DFT results

We ran HSE06 + spin-orbit coupling on conduction-band electrons in rhombohedral BaGeF6 (space group R-3m, rhombohedral) and found that its highest power factor over relaxation time (300 K) is 3.1 ×10¹⁰ W/(m K² s), its highest power factor over relaxation time (600 K) is 8.5 ×10¹⁰ W/(m K² s) and its highest power factor over relaxation time (900 K) is 15 ×10¹⁰ W/(m K² s).
We ran HSE06 + spin-orbit coupling on holes in ilmenite-type LiNbO3 (space group R-3) and found that its highest power factor over relaxation time (300 K) is 33 ×10¹⁰ W/(m K² s), its highest power factor over relaxation time (600 K) is 45 ×10¹⁰ W/(m K² s) and its highest power factor over relaxation time (900 K) is 44 ×10¹⁰ W/(m K² s).
We ran HSE06 + spin-orbit coupling on electrons in Ba4Se3S (space group R-3m) and found that its highest power factor over relaxation time (300 K) is 10 ×10¹⁰ W/(m K² s), its highest power factor over relaxation time (600 K) is 28 ×10¹⁰ W/(m K² s) and its highest power factor over relaxation time (900 K) is 46 ×10¹⁰ W/(m K² s).
We ran r²SCAN + spin-orbit coupling on electrons in BiOS (space group I4/mmm) (remark: The undoped crystal's own electrons and holes change the coefficient by 10 μV/K or more up to 10¹⁸ per cm³ at 600 K and up to 10¹⁹ at 900 K, and the second set's often at heavier doping and lower temperature too. Those values hang on the gap, and on giving electrons and holes the same relaxation time. r2SCAN usually makes a gap too narrow. HSE06 gives these bands a gap of 0.92 eV) and found that its highest power factor over relaxation time (300 K) is 3.9 ×10¹⁰ W/(m K² s), its highest power factor over relaxation time (600 K) is 9.6 ×10¹⁰ W/(m K² s) and its highest power factor over relaxation time (900 K) is 17 ×10¹⁰ W/(m K² s).
We ran HSE06 + spin-orbit coupling on holes in InGaAl2O6 (space group C2/c) and found that its highest power factor over relaxation time (300 K) is 7.7 ×10¹⁰ W/(m K² s), its highest power factor over relaxation time (600 K) is 11 ×10¹⁰ W/(m K² s) and its highest power factor over relaxation time (900 K) is 11 ×10¹⁰ W/(m K² s).
We ran r²SCAN + spin-orbit coupling on holes in BaSrZnAs2 (space group Cmc21) (remark: The undoped crystal's own electrons and holes change the coefficient by 10 μV/K or more up to 10¹⁸ per cm³ at 900 K, and the second set's often at heavier doping and lower temperature too. Those values hang on the gap, and on giving electrons and holes the same relaxation time. r2SCAN usually makes a gap too narrow. HSE06 gives these bands a gap of 1.08 eV) and found that its highest power factor over relaxation time (with a coefficient of at least 100 microvolt per K, 300 K) is 4.3 ×10¹⁰ W/(m K² s).
When electrons in Ca2W3O8 (space group Cm) is calculated with HSE06 + spin-orbit coupling, the highest power factor over relaxation time (300 K) is 17 ×10¹⁰ W/(m K² s), the highest power factor over relaxation time (600 K) is 24 ×10¹⁰ W/(m K² s) and the highest power factor over relaxation time (900 K) is 26 ×10¹⁰ W/(m K² s).
When conduction-band electrons in monoclinic AuScSnTe3 (gold scandium tin telluride) (space group P21/m, monoclinic) is calculated with HSE06 + spin-orbit coupling, the highest power factor over relaxation time (300 K) is 14 ×10¹⁰ W/(m K² s), the highest power factor over relaxation time (600 K) is 35 ×10¹⁰ W/(m K² s) and the highest power factor over relaxation time (900 K) is 49 ×10¹⁰ W/(m K² s).
When conduction-band electrons in monoclinic SrTeO3·H2O (space group P21/c, monoclinic) is calculated with HSE06 + spin-orbit coupling, the highest power factor over relaxation time (300 K) is 6.1 ×10¹⁰ W/(m K² s), the highest power factor over relaxation time (600 K) is 13 ×10¹⁰ W/(m K² s) and the highest power factor over relaxation time (900 K) is 15 ×10¹⁰ W/(m K² s).
We ran HSE06 + spin-orbit coupling on conduction-band electrons in rhombohedral As2TeSe2 (space group R-3m, rhombohedral) and found that its highest power factor over relaxation time (300 K) is 15 ×10¹⁰ W/(m K² s), its highest power factor over relaxation time (600 K) is 44 ×10¹⁰ W/(m K² s) and its highest power factor over relaxation time (900 K) is 84 ×10¹⁰ W/(m K² s).
We ran r²SCAN + spin-orbit coupling on conduction-band electrons in monoclinic YTaO4 (yttrium tantalum oxide) (space group P21/c, monoclinic) and found that its highest power factor over relaxation time (300 K) is 20 ×10¹⁰ W/(m K² s), its highest power factor over relaxation time (600 K) is 38 ×10¹⁰ W/(m K² s) and its highest power factor over relaxation time (900 K) is 49 ×10¹⁰ W/(m K² s).
We ran r²SCAN + spin-orbit coupling on holes in RhAsO4 (space group I41md) (remark: The undoped crystal's own electrons and holes change the coefficient by 10 μV/K or more up to 10¹⁹ per cm³ at 300 K, up to 10²⁰ at 600 K and up to 10²¹ at 900 K, and the second set's often at heavier doping and lower temperature too. Those values, of which some even have their sign reversed, hang on the gap, and on giving electrons and holes the same relaxation time. r2SCAN usually makes a gap too narrow. HSE06 gives these bands a gap of 1.50 eV) and found that its highest power factor over relaxation time (300 K) is 13 ×10¹⁰ W/(m K² s), its highest power factor over relaxation time (600 K) is 21 ×10¹⁰ W/(m K² s) and its highest power factor over relaxation time (900 K) is 18 ×10¹⁰ W/(m K² s).